According to r2SCAN ΔSCF on HSE06 geometries, a C atom (bonded to 1 P at 1.92 Å and 3 Si at 1.92 to 1.95 Å; bonded to the added P; 1.2 Å into the 4H-SiC from the interface at the Si face (0001) of 4H-SiC) at a Si dangling bond (backed by three C) with P in place of the Si (charge 0; 0.5 Å into the 4H-SiC from the interface at the Si face (0001) of 4H-SiC) in a stack of SiO2 on 4H-SiC(0001) and (000-1) (model 3) (remark: atoms' shifts narrowly missed their lab check; one small model of the interface) has a shift in the carbon 1s core-electron binding energy from its mean inside the pristine 4H-SiC of 0.72 eV.